{"compound": "Pt2Se6Sn", "space_group": "P-3m1, No. 164", "system": "V(Sn)^{0}, relative to the pure elements, supercell of 36 atoms", "method": "LDA", "remark": "doubtful: it includes the strain energy of another functional's geometry", "formation enthalpy [eV]": 3.81}